Compound; Symmetry; System; Functional; Remark; Result
TiCrC2; P4/mmm; -; DFT (PBE); doubtful; lowest optical phonon at the zone centre (negative if imaginary) 224.1 cm⁻¹
antifluorite disodium telluride; -; +1.6% uniaxial strain parallel to [111]; PW91; -; "lowest optical phonon at the zone centre (negative if imaginary) 124.8 cm⁻¹; mean electronic relative permittivity 4.277"
paraguanajuatite (bismuth triselenide); -; biaxial ε∥ = +1%, (0001) plane; PBE+D3(BJ); -; lowest optical phonon at the zone centre (negative if imaginary) 43.24 cm⁻¹
GeSi3O8; Immm; biaxial ε∥ = +3%, (010) plane; PET-OMat-S (machine-learned potential); -; lowest optical phonon at the zone centre (negative if imaginary) 79.93 cm⁻¹